amorphous gallium zinc oxide with an atomic Ga:Zn ratio of 1:2, Zn atom (bonded to 4 O; 3.87 Å from the defect) at interstitial H (charge +1; as a hydroxyl; nearest metals Zn at 2.4 Å, Zn at 2.5 Å, Ga at 2.6 Å, Zn at 2.7 Å and Ga at 3.4 Å) / HSE06 on r2SCAN geometries (remark: such values missed their lab check; a learned potential made the glass; includes a lasting rearrangement of the glass) / quadrupole coupling C_Q of ⁶⁷Zn 32.3 MHz
chlorine interstitial in low-density a-InGaZnO<sub>4</sub> with a density of 5.53 g cm⁻³, averaged over sites / HISS (remark: a learned potential made the glass; not checked against measurements; a lower hop is often missed; one hop doesn't show how mobile it is) / lowest single-hop barrier (charge -1, Cl moves to another place) 1.07 eV
wurtzite Al<sub>0.67</sub>Sc<sub>0.33</sub>N co-doped with Mg (2.08% of cation sites) and Si (2.08% of cation sites), zero stress, one Al<sub>30</sub>Sc<sub>16</sub>SiMgN<sub>48</sub> special quasirandom structure (SQS) / LDA / static permittivity perpendicular to c (at fixed strain) 9.79 / static permittivity along c (at fixed strain) 13.78
Mo3Si in Pm-3n, Mn migration by the vacancy mechanism, on Mo's site, paired with a vacancy of Mo / optB86b-vdW on r2SCAN geometries (remark: not checked against measurements; an upper bound; activation energies built on it missed their lab check) / migration barrier (in all three dimensions) 2.08 eV / top of the highest hop in which the guest moves (above the lowest guest-vacancy pair) 1.80 eV
glassy In<sub>2</sub>O<sub>3</sub>, reaction In-O + HBr → In-Br + H-O of one molecule with one In-O bond, arithmetic mean across 3 typical bonds / rev-vdW-DF2 on r2SCAN+rVV10 geometries (remark: the same calculation in r2SCAN+rVV10 missed its lab check on reaction energies; a learned potential made the glass; the search is unsure in glasses with a metal; many such bonds gave no path; at some sites the attacked bond doesn't fully break; at some sites the energy may include a settling of the glass; at some sites the gap nearly closes, so one determinant may be unreliable) / reaction energy (from the free gas and the empty glass, negative if favourable) 1.84 eV
reaction Si3H8* → SiH3SiH2* + SiH3* on Si-terminated tetragonal MoSi2(112) precovered with 3.6 (Cp) per nm², 1.65 nm² of surface per periodic cell / rev-vdW-DF2 (remark: the barrier may be too high, as the path starts above the reactants' lowest state; the layer rearranges into a higher form than its reference, and a lower one may exist; the search may have missed a lower arrangement of the layer) / Si-Si distance in the transition state (breaking bond) 2.57 Å / magnitude of the transition state's imaginary frequency (rigid slab) 220 cm-1 / net Bader charge on the adsorbate in the transition state -0.03 e / zero-point correction to the forward barrier -0.04 eV
isolated Al adatom on Al(111) with 0.25 ML of Mg substituted into the surface layer / RPBE (remark: not checked against measurements; the added element's arrangement is assumed) / hopping diffusion barrier in the easiest direction 0.635 eV / barrier for exchange with a surface atom 0.644 eV
Q³ α-cristobalite SiO<sub>2</sub>(101) surface (4.9 SiOH nm⁻²), band of the Si-O stretch of O bonded to Hf and Si (mixed with the Hf-O stretch of O bonded to Hf and Si; one mode per cell) at the reacting site before the step Hf-O-H* + ZnEt2 → Hf-O-ZnEt* + C2H6 (earlier: HfCl4 binds at O-H and loses Cl as HCl, then H2O replaces the grafted group's Cl with OH, releasing HCl (three times)), cell covering 1.6 square nanometres / PBEsol (remark: not checked against measurements) / infrared intensity (per cell, field normal to the surface) 190 km/mol
hydroxylated α-Al<sub>2</sub>O<sub>3</sub>(0001) with a bridging OH density of 15.3 nm⁻², gain peak (mostly the O-H stretch of hydrogen-bonded OH bonded to two Al; the higher in wavenumber of 2 such) in the infrared difference spectrum (after less before, reacting groups only, field normal to the surface, 20 cm-1 line width) of the step O-H* + MoOCl4 → O-MoOCl3* + HCl, cell covering 1.4 square nanometres / r2SCAN+rVV10 (remark: such values missed their lab check in r2SCAN+rVV10; the product may have lower forms) / harmonic wavenumber 3717 cm-1
second transition state in the aqueous cleavage of the Si-N bond of Si(CH3)(NH2)2-NHSiH3 (a cluster model of SiCN) by two HF, 3 further explicit waters, etchant at 1 mol/L, its parts already together, associative path; at this point: 2 H transfers / ωB97M-V/SMD//B3LYP-D4 / Si-N Wiberg bond order (bond to the leaving group) 0.78 / intrinsic atomic orbital charge on the central Si 1.71 e / intrinsic atomic orbital charge on the leaving N -1.17 e
reaction Ni(EtCp)2(g) + SiH4(g) → NiSi(s) + 2 cyclo[C(CHCH3)CHCHCHCH](g) + 3 H2(g) / r2SCAN+rVV10//rev-vdW-DF2 (remark: this method missed its lab check, putting depositions too far uphill) / electronic reaction energy 0.91 eV / reaction free energy with each gas at 1 bar (200 °C) -1.29 eV / reaction free energy with each gas at 1 bar (300 °C) -1.68 eV / reaction free energy with each gas at 1 bar (400 °C) -2.07 eV
one Pb atom on suspended single-layer 1H-MoTe<sub>2</sub> with one O substituting for Te on the upper side, adsorption site on approach from below / r2SCAN+rVV10 / Bader charge of Pb 0.17 e / Hirshfeld moment of Pb 1.36 μB / net spin moment 2 μB / shortest Pb-Te distance 2.92 Å
hydroxylated monoclinic HfO2(-111), with 2.3 terminal OH, 2.3 bridging OH and 2.3 H2O per nm², F atom (bonded to 2 Hf of the surface) of reacted F2 (split into 2 × F (on Hf)), coverage 0.76 per nm² / r2SCAN ΔSCF on r2SCAN+rVV10 geometries (remark: its lab check passed, but had no case like this; other products may be lower) / core-level F 1s binding energy (from the vacuum level of the adsorbate-free surface, calibrated to one measured line) 689.25 eV
gas-phase dissociative ionization e⁻ + Ti(NH2)2(NMe2)2 → Ti(NH2)2(NMe2) + NMe2⁺ (rearranged) + 2 e⁻ / r2SCAN-D4//ωB97X-D3(BJ) (remark: not checked against measurements) / thermochemical threshold energy at 0 K 9.20 eV
amorphous gallium zinc oxide with an atomic Ga:Zn ratio of 5:1, O atom (neighbours Ga at 1.82 Å (which has 4 O), Ga at 1.86 Å (4 O), Zn at 2.03 Å (4 O)), pristine, quenched model 8 / r2SCAN ΔSCF (remark: not checked against measurements; a learned potential made the glass) / core-level O 1s binding-energy shift (relative to its element's mean in the defect-free film) 0.10 eV
gaseous SbI2, name: antimony diiodide / binary-encounter-Bethe (BEB) theory on G0W0 levels//ωB97X-D3(BJ) (remark: not checked against measurements) / electron-impact ionization rate coefficient (Maxwellian electrons, kT = 2 eV) 1.2e-15 m³/s / electron-impact ionization rate coefficient (Maxwellian electrons, kT = 3 eV) 7.8e-15 m³/s / electron-impact ionization rate coefficient (Maxwellian electrons, kT = 5 eV) 4e-14 m³/s / electron-impact ionization rate coefficient (Maxwellian electrons, kT = 10 eV) 1.6e-13 m³/s